Computed values

amorphous SiO2 with 4.1 OH per 100 Å² of surface, hydridodimethylaluminium adsorbed, cell footprint 1.45 nm²
functional: transition-state theory on optB88-vdW//r²SCAN+rVV10
remark: not checked against measurements; one patch of a glass that a learned potential made; the slab has a lower form
Arrhenius activation energy for molecular desorption (250 °C): 1.21 eV
base-10 logarithm of the rate constant for desorption of the intact molecule in s⁻¹ at 150 °C: 3.8
base-10 logarithm of the rate constant for desorption of the intact molecule in s⁻¹ at 250 °C: 6.5
base-10 logarithm of the rate constant for desorption of the intact molecule in s⁻¹ at 350 °C: 8.4
base-10 logarithm of the rate constant for desorption of the intact molecule in s⁻¹ at 450 °C: 9.7

amorphous HfO2 with 6.7 OH per 100 Å² of surface, tetrakis(dimethylamido)hafnium adsorbed on a full inhibitor layer of CF3C2H4SH (bound by CF3C2H4SH + OH* → C3H4SF3* + H2O; 3.3 per nm²), cell footprint 1.19 nm²
functional: r²SCAN+rVV10
remark: not checked against measurements; one patch of a glass that a learned potential made
energy of molecular adsorption, with negative values meaning bound: -0.80 eV

bare Cu(100), reaction [C4H9S]* + HfCl4 → Cl* + [C4H9S]HfCl3 at a full inhibitor layer of butanethiol (bound by BuSH → C4H9S* + ½ H2; 5.9 per nm²), less one molecule per cell,, 1.01 nm² cell
functional: optB88-vdW//r²SCAN+rVV10
remark: not checked against measurements; the reference layer relaxed to a lower form
reaction energy before product desorption, relative to the separated reactants: -0.37 eV
ΔE_rxn (separated reactants → separated products): 0.64 eV

bare W(110) slab, reaction HfI4 → HfI3* + I* at a full inhibitor layer of aniline (bound by aniline → C6H6N* + ½ H2; 2.7 per nm²), less one molecule per cell,, 1.48 nm² surface unit cell, gas-phase pressure of 10 Pa
functional: transition-state theory on rev-vdW-DF2//r²SCAN+rVV10
remark: not checked against measurements; with estimated vibrations
Arrhenius activation energy of the reaction from the adsorbed state at 250 °C: 0.69 eV
log10[k(250 °C)/s⁻¹] for the adsorbed precursor state reacting: 6.5
log10 of the reactive sticking probability at 250 °C: 0.0